Simulation summary

rev-vdW-DF2//r²SCAN+rVV10 predicts that the reaction Ru(dmpd)* + H2 → RuH* + Hdmpd on amorphous MoO3 with 4.1 OH per nm² (a model of molybdenum's native oxide), carrying the product of O-H* + Ru(dmpd)2 → O-Ru(dmpd)* + Hdmpd (simulation cell cross-section 1.46 nm²) (remark: not checked against measurements; its electronic state is in doubt; one patch of a glass that a learned potential made; the precursor's own reaction is doubtful) has an energy of the separated products relative to the separated reactants of 1.98 eV.

HSE06-D3(BJ)//r²SCAN+rVV10 gives the reaction Ru(dmbd)(CO)3 → Ru(dmbd)(CO)2* + CO (Ru(dmbd)(CO)3 = tricarbonyl(2,3-dimethylbutadiene)ruthenium) on Cl- and NH-capped β-Si3N4(0001) (6.0 and 6.0 sites/nm², respectively) (simulation cell cross-section 1.50 nm²) (remark: not checked against measurements) a reaction energy to the adsorbed products, relative to the separated reactants of 0.94 eV, an energy of the separated products relative to the separated reactants of 1.06 eV and an energy required to desorb the gaseous product of 0.12 eV.

rev-vdW-DF2//r²SCAN+rVV10 gives the reaction Ru(EtCp)2 → Ru(EtCp)* + EtCp* (Ru(EtCp)2 = bis(ethylcyclopentadienyl)ruthenium) at a full inhibitor layer of aniline (bound by aniline → aniline*; 1.3 per nm²) on clean (111) facet of Ir (simulation cell cross-section 1.59 nm²) (remark: not checked against measurements) a reaction energy to the adsorbed products, relative to the separated reactants of -1.68 eV.

optB88-vdW//r²SCAN+rVV10 predicts that the reaction Ru(tmm)(CO)3 → Ru(tmm)(CO)2* + CO* (Ru(tmm)(CO)3 = tricarbonyl(trimethylenemethane)ruthenium) at a full inhibitor layer of aniline (bound by aniline → C6H6N* + ½ H2; 3.7 per nm²) on bare Cu(110) (1.08 nm² cell) (remark: not checked against measurements) has a reaction energy to the adsorbed products, relative to the separated reactants of -0.18 eV.

HSE06-D3(BJ)//r²SCAN+rVV10 gives the reaction Ru(cymene)(chd·H)* + H2 → Ru(chd·H)(H2)* + cymene (with the co-reactant's H-H bond parted) on AlN(0001), with NH2 on three in four of the top Al atoms and NH3 on the rest, carrying the product of N-H* + Ru(cymene)(chd) → N-Ru(cymene)(chd·H)* (1.00 nm² cell) (remark: not checked against measurements; the polar slab has an unscreened field; the precursor's own reaction is doubtful; the reference surface relaxed to a lower form) a reaction energy to the adsorbed products, relative to the separated reactants of -1.26 eV, an energy of the separated products relative to the separated reactants of -0.47 eV and an energy required to desorb the gaseous product of 0.78 eV.

rev-vdW-DF2//r²SCAN+rVV10 predicts that the reaction O-H* + Ru(EtCp)2 → O-Ru(EtCp)* + EtCpH (Ru(EtCp)2 = bis(ethylcyclopentadienyl)ruthenium) on hydroxylated rutile SnO2(110), with 4.7 terminal OH and 4.7 bridging OH per nm² (1.29 nm² cell) (remark: not checked against measurements; sensitive to the slab's thickness) has an energy of the separated products relative to the separated reactants of 1.19 eV.

optB88-vdW//r²SCAN+rVV10 gives the reaction Co(CO)3(NO) → O* + C3CoNO3* at a full inhibitor layer of aniline (bound by aniline → C6H6N* + ½ H2; 4.5 per nm²), less one molecule per cell, on clean (100)-oriented TiN surface (simulation cell cross-section 1.78 nm²) (remark: not checked against measurements) a reaction energy to the adsorbed products, relative to the separated reactants of -1.67 eV.

HSE06-D3(BJ)//r²SCAN+rVV10 gives the reaction [CHO2]* + HfCl4 → Cl* + [CHO2]HfCl3* at a full inhibitor layer of HCOOH (bound by HCOOH + OH* → CHO2* + H2O; 6.7 per nm²) on amorphous HfO2 with 6.7 OH per nm² (1.19 nm² cell) (remark: not checked against measurements; in the adsorbed product the ligand only bridges to the surface; one patch of a glass that a learned potential made) a reaction energy to the adsorbed products, relative to the separated reactants of -1.19 eV.

r²SCAN+rVV10 predicts that the reaction MoO2Cl2 → MoO2Cl* + Cl* at a full inhibitor layer of tris(dimethylamino)(methyl)silane (bound by SiMe(NMe2)3 → SiC5H15N2* + C2H6N*; 1.3 per nm²), less one molecule per cell, on clean (110) facet of Mo (simulation cell cross-section 1.54 nm²) (remark: not checked against measurements) has a reaction energy to the adsorbed products, relative to the separated reactants of -5.43 eV.

rev-vdW-DF2//r²SCAN+rVV10 predicts that the reaction MoO2Cl2 → MoOCl2* + O* at a full inhibitor layer of aniline (bound by aniline → C6H6N* + ½ H2; 3.9 per nm²) on bare cubic TaN(100), distorted (1.54 nm² cell) (remark: not checked against measurements; its electronic state is in doubt; other bonds change too; the ideal slab's distortion is peculiar to this cell) has a reaction energy to the adsorbed products, relative to the separated reactants of -2.26 eV.

r²SCAN+rVV10 gives the reaction MoCl5 → MoCl4* + Cl* at a full inhibitor layer of butanal (bound by butanal → C4H7O* + ½ H2; 6.1 per nm²) on clean (0001) facet of Co (simulation cell cross-section 1.47 nm²) (remark: not checked against measurements; a product has no bond to the surface, and might desorb; the inhibitors move aside, over an unknown barrier) a reaction energy to the adsorbed products, relative to the separated reactants of -0.84 eV.

RPBE//r²SCAN+rVV10 predicts that the reaction Ru(EtCp)2 → Ru(EtCp)* + EtCp* (Ru(EtCp)2 = bis(ethylcyclopentadienyl)ruthenium) on clean (10-10) facet of Ru (simulation cell cross-section 0.92 nm²) (remark: not checked against measurements; its electronic state is in doubt; r2SCAN+rVV10's magnetism here may be an artefact) has a reaction energy to the adsorbed products relative to the separated reactants (annealed surface) of -0.43 eV.

r²SCAN+rVV10 gives the reaction Ru(tmm)(CO)3 → Ru(tmm)(CO)2* + CO (Ru(tmm)(CO)3 = tricarbonyl(trimethylenemethane)ruthenium) at a full inhibitor layer of 3-hexyne (bound by hexyne + H* → C6H11*; 2.8 per nm²), less one molecule per cell, on wz-CoO(0001) with 5.7 bridging OH nm⁻², as a model of the native oxide on cobalt (simulation cell cross-section 1.40 nm²) (remark: not checked against measurements) a reaction energy to the adsorbed products, relative to the separated reactants of 0.54 eV and an energy of the separated products relative to the separated reactants of 0.53 eV.

HSE06-D3(BJ)//r²SCAN+rVV10 predicts that the reaction Hf(MeCp)2Me(OMe) → Hf(MeCp)2(OMe)* + Me* (opening one of the surface's Si-O bonds; Hf(MeCp)2Me(OMe) = methoxo(methyl)bis(methylcyclopentadienyl)hafnium) on dried amorphous SiO2 with 1.4 × 10¹⁴ free OH/cm² and strained, exposed surface Si (simulation cell cross-section 1.45 nm²) (remark: not checked against measurements; one patch of a glass that a learned potential made; the slab has a lower form) has a reaction energy to the adsorbed products relative to the separated reactants (annealed surface) of -3.61 eV.

r²SCAN+rVV10 predicts that the reaction Ge-H* + Ru(dmbd)(CO)3 → Ge-Ru(CO)3(dmbd·H)* (Ru(dmbd)(CO)3 = tricarbonyl(2,3-dimethylbutadiene)ruthenium) on Si0.5Ge0.5(100)-(2×1), with one H on each dimer atom (1.22 nm² cell) (remark: not checked against measurements; one random arrangement of the alloy) has a reaction energy to the adsorbed products, relative to the separated reactants of -0.47 eV.

optB88-vdW//r²SCAN+rVV10 predicts that the reaction O-H* + Hf(MeCp)2Me(OMe) → O-Hf(MeCp)2Me* + MeOH (Hf(MeCp)2Me(OMe) = methoxo(methyl)bis(methylcyclopentadienyl)hafnium) on OH- and H-passivated Si(100)-(2×1) with one of each on every dimer and the OH groups lined up on a single side of the row (simulation cell cross-section 1.18 nm²) (remark: not checked against measurements) has a reaction energy to the adsorbed products, relative to the separated reactants of -1.42 eV, an energy of the separated products relative to the separated reactants of -0.64 eV and an energy required to desorb the gaseous product of 0.78 eV.

rev-vdW-DF2//r²SCAN+rVV10 gives the reaction Ge-H* + Hf(NMe2)4 → Ge-Hf(NMe2)3* + HNMe2 (Hf(NMe2)4 = tetrakis(dimethylamido)hafnium) on Ge(100)-(2×1), with one H on each dimer atom (1.28 nm² cell) (remark: not checked against measurements) a reaction energy to the adsorbed products, relative to the separated reactants of -0.80 eV, an energy of the separated products relative to the separated reactants of -0.45 eV and an energy required to desorb the gaseous product of 0.34 eV.

rev-vdW-DF2//r²SCAN+rVV10 predicts that the reaction C8H17S* → C8H17* + S* at a full inhibitor layer of 1-octanethiol (bound by OctSH → C8H17S* + ½ H2; 6.1 per nm²) on clean (110) facet of W (simulation cell cross-section 1.48 nm²) (remark: r2SCAN+rVV10 missed its lab check on layers' densities and losses; the products may lie far above their lowest places) has a ΔEr (products adsorbed on the surface) of 0.25 eV.

optB88-vdW//r²SCAN+rVV10 predicts that the reaction O-H* + Ru(EtCp)2 → O-Ru(EtCp)* + EtCpH (Ru(EtCp)2 = bis(ethylcyclopentadienyl)ruthenium) at a full inhibitor layer of pyridine (bound by pyridine → pyridine*; 1.9 per nm²) on Ru(0001) surface covered by disordered RuO2 with 3.8 OH/nm² (Ru native-oxide model) (simulation cell cross-section 1.57 nm²) (remark: not checked against measurements; its electronic state is in doubt; one patch of a glass that a learned potential made; the reference layer relaxed to a lower form) has a reaction energy to the adsorbed products, relative to the separated reactants of -0.07 eV.

r²SCAN+rVV10 gives the reaction Ru(tmm)(CO)3 → Ru(tmm)(CO)2* + CO* (Ru(tmm)(CO)3 = tricarbonyl(trimethylenemethane)ruthenium) on clean (100)-oriented TiC surface (simulation cell cross-section 1.21 nm²) (remark: not checked against measurements) a reaction energy to the adsorbed products relative to the separated reactants (annealed surface) of -1.46 eV.

optB88-vdW//r²SCAN+rVV10 predicts that the reaction [C6H6N]* + MoCl5 → Cl* + [C6H6N]MoCl4 at a full inhibitor layer of aniline (bound by aniline + OH* → C6H6N* + H2O; 4.9 per nm²), less one molecule per cell, on ZnO(0001) (wurtzite, hydroxylated, bridging OH 5.6/nm²) (simulation cell cross-section 1.44 nm²) (remark: not checked against measurements; other bonds change too; the polar slab has an unscreened field; the reference layer relaxed to a lower form) has an energy of the separated products relative to the separated reactants of -0.26 eV.

HSE06-D3(BJ)//r²SCAN+rVV10 gives the reaction Ru(Et-chd)* + H2 → RuH(Et-chd·H)* on amorphous Ta2O5 with 4.7 OH per nm², carrying the product of Ru(PhEt)(Et-chd) → RuC8H12* + C8H10* (and then C8H10 leaves to the gas) (simulation cell cross-section 1.27 nm²) (remark: not checked against measurements; one patch of a glass that a learned potential made; the path runs on past a lower product; the precursor's own reaction is doubtful; the slab has a lower form) a reaction energy to the adsorbed products, relative to the separated reactants of 0.42 eV.